Computed values

When CH₂NH/Ir(111) is calculated with detailed balance with unit sticking on optB88-vdW//rev-vdW-DF2 (remark: the same calculation in rev-vdW-DF2 missed its lab check on binding energies), the log10 of the thermal desorption rate constant k_des in s⁻¹ at 200 °C is -0.2, the log10 of the thermal desorption rate constant k_des in s⁻¹ at 300 °C is 2.9 and the log10 of the thermal desorption rate constant k_des in s⁻¹ at 400 °C is 5.2.
When monoclinic Hf₀.₅Zr₀.₅O₂ (P21/c) (film constrained in plane to the (001) net of the polar phase, biaxially strained by -1%, own lowest-energy orientation, alloy modeled by one Hf₁₆Zr₁₆O₆₄ SQS) is calculated with r2SCAN meta-GGA (remark: not checked against measurements), the one third of the trace of the static dielectric tensor at fixed strain is 18.4, the static κ normal to the film at fixed strain, long axis out-of-plane, 2-fold axis in-plane is 15.5, the ε∞ (mean) is 4.73, the smallest principal component of the clamped static dielectric tensor is 15.2, the intermediate principal static dielectric constant (strain-clamped) is 19.6 and the largest principal static dielectric constant at fixed strain is 20.3.